Computed values

According to rev-vdW-DF2, Pt2MoSe6 (No. 12) has a formation energy from the elements of -0.29 eV atom⁻¹. At the hybrid DFT (HSE06) level, ordered Cs0.75Na0.25NbO3 (No. 229) shows a cell volume per atom of 13.4 Å3/atom.